First-principles data

r2SCAN on HSE06 geometries run on diamond cubic Si (Fd-3m), Zn on Si's site, charge -1, spin 1/2, about Cs symmetry, nucleus: Si with 3 Si at 2.34 to 2.35 Å and 1 Zn at 2.50 Å, with the most spin finished: net spin within the atom's Voronoi cell = 0.263 electrons